First-principles data

a-InZnO (In:Zn = 5:1), O atom (bonded to 3 In; 3.81 Å from the defect) at interstitial H (charge +1; as a hydroxyl; nearest metals Zn at 2.3 Å, In at 2.4 Å, In at 2.4 Å, In at 2.6 Å and In at 3.7 Å) | r2SCAN (remark: such values missed their lab check; a learned potential made the glass) | quadrupole coupling C_Q of ¹⁷O: 5.81 MHz | field-gradient asymmetry η: 0.55